First-principles data

Formula & Symmetry & Case & Functional & Remark & Result \\
\hline
amorphous 1:4:1 indium-gallium-zinc oxide & - & O atom (bonded to 1 In, 2 Ga and 1 Zn at 1.85 to 2.21 Å), sample 5, generated by quenching, no defect introduced & LAK on r2SCAN geometries & such values missed their lab check; a learned potential made the glass & C_Q(¹⁷O) 2.58 MHz \\
α-cristobalite SiO2(101) with 4.9 × 10¹⁴ NH2 cm⁻² & - & etch step (*O)3Si(NH2) + H2O(g) → (*O)3Si(OH) + NH3(g) (H2O replacing NH2), 1.63 nm² surface cell & transition-state theory on HSE06-D3(BJ)//r2SCAN+rVV10 with a CCSD(T) cluster correction & r2SCAN+rVV10 missed its lab check on barriers; the surface is metastable, as it has a lower form & decadic logarithm of the barrier-crossing frequency per vacant site in s⁻¹ from the gas at 1 Torr and 25 °C -16.9; decadic logarithm of the barrier-crossing frequency per vacant site in s⁻¹ from the gas at 1 Torr and 250 °C -9.0; decadic logarithm of the barrier-crossing frequency per vacant site in s⁻¹ from the gas at 1 Torr and 600 °C -4.6; log base 10 of the per-second reaction rate constant of the adsorbed species at 25 °C -14.1; log base 10 of the per-second reaction rate constant of the adsorbed species at 250 °C -3.1; log base 10 of the per-second reaction rate constant of the adsorbed species at 600 °C 2.8 \\
reaction Ir(EtCp)(chd)* → Ir(cyclo[C(CH2CH2)CHCHCHCH])(chd)* + H* on Ir(100) & - & chd: 1,3-cyclohexadiene & harmonic transition-state theory on RPBE//rev-vdW-DF2 & - & log₁₀ of the surface reaction probability per collision from the gas phase at 300 °C -14.9 \\
InAs & - & interstitial Zn, charge state +2, free-carrier scattering neglected, defect concentration 1 × 10²⁰ cm⁻³ & PBEsol (partly with r2SCAN force constants) + T-matrix and Boltzmann transport & the same calculation in r2SCAN missed its lab check on dopants that give free carriers; the defect's scattering is probably a little low; the host's gap nearly or wholly closes in this functional & ⟨τ_ph-def⁻¹⟩ at 0.5 THz 0.076 ns⁻¹; ⟨τ_ph-def⁻¹⟩ at 1 THz 14 ns⁻¹; ⟨τ_ph-def⁻¹⟩ at 1.5 THz 61 ns⁻¹; ⟨τ_ph-def⁻¹⟩ at 2 THz 44 ns⁻¹ \\
cubic AlAs & F-43m, cubic & Cu_i at the 90° Al-core Shockley partial, Burgers vector 1/6⟨112⟩, line along ⟨110⟩, glide plane (111), core structure: glide set, with the double-period reconstruction, one defect per 16.1 Å of line & r2SCAN & this method missed its lab check in Si; includes the potential of a charged line, which depends on the cell & segregation energy to the dislocation with E_F at VBM + 0.78 eV, sign chosen so that positive means attraction 1.04 eV; segregation energy to the dislocation with E_F at VBM + 1.29 eV, sign chosen so that positive means attraction 1.04 eV \\
transition state for hydrolytic cleavage of the Sc-N bond of the Sc(OH)F(H2O)-NHSc(OH)2(H2O) cluster of ScN under acid attack by H3O⁺ in water & - & 3 further explicit waters, etchant at 1 mol/L, hydrolysis; at this point: Sc-N breaks and H transfer & ωB97M-V/SMD//B3LYP-D4 & - & Sc-N Wiberg bond order (bond to the leaving group) 0.12; net atomic charge of the scandium centre from intrinsic atomic orbitals 1.43 e; IAO charge q(N) of the leaving atom -1.01 e \\
H/Si(100)-(2×1) at 1 ML coverage (one H on each dimerized Si) & - & band of the N-C stretch of CH3 bonded to N (one mode per cell) at the reacting site after the step Si-H* + Hf(NEtMe)4 → Si-NEtMe* + HfH(NEtMe)3, cell area 1.2 nm² & r2SCAN+rVV10 & not checked against measurements; the product may have lower forms & per-cell infrared absorption intensity for light polarized normal to the surface 24 km/mol \\
rocksalt BaO with 2 Ba replaced by Mg in a supercell of 16 formula units & - & single SQS realization, lattice and atoms fully relaxed at zero pressure, Cm, axes a_pc ≤ b_pc ≤ c_pc & LDA & the same calculation in r2SCAN+rVV10 missed its lab check; the cell is polar, so this may be a frozen ferroelectric's response & soft phonon frequency for polarization along a 130 cm^-1; frequency of the soft mode polarized along b 130 cm^-1; soft TO mode frequency for E ∥ c 109 cm^-1; soft-mode fraction of the ionic dielectric constant along a 0.10; soft-mode share of the b-axis lattice permittivity 0.10; relative weight of the soft mode in the phonon part of the permittivity (E ∥ c) 0.10 \\
rutile TiO2 & P42/mnm, tetragonal & Ir atom occupying a Ti lattice site, charge 0, spin 1/2, about C2h symmetry, nucleus: Ti with 6 O at 1.92 to 1.99 Å, 3.59 Å from the atom with the most spin, mean of 4 alike & PBEsol on HSE06 geometries & not checked against measurements & C_Q(⁴⁷Ti) -15.4 MHz \\
Σ13 (320)[001] symmetric tilt grain boundary in fcc Cu & - & stretched perpendicular to the GB plane at 0 K, in-plane lattice parameters fixed, bicrystal of 50 sites, 3.6 Å minimum width, GBs 13 Å apart, energy cutoff of 450 eV, strain measured from the undoped bicrystal length, tension taken as positive & RPBE & - & σ_n at ε = 0% -1.0 GPa; σ_n at ε = 3% 3.3 GPa; σ_n at ε = 6% 6.8 GPa; σ_n at ε = 9% 9.6 GPa; σ_n at ε = 12% 11.8 GPa; σ_n at ε = 13.5% 12.7 GPa \\
amorphous In-Ga oxide (In:Ga = 1:1) & - & O atom (bonded to 2 In and 1 Ga at 1.84 to 2.13 Å), defect-free, quenched sample 5 & r2SCAN with semicore states & such values missed their lab check; a learned potential made the glass & C_Q(¹⁷O) 5.46 MHz \\
baddeleyite-type HfO2 & - & defect pair of a Ca atom occupying a Hf lattice site and a Nb atom occupying a Hf lattice site, most stable configuration of each charge state & r2SCAN & not checked against measurements & Ω_rel for q = -2 with E_F at the valence-band maximum 8.0 Å3; V_rel (q = -2, E_F = CBM) 6.3 Å3 \\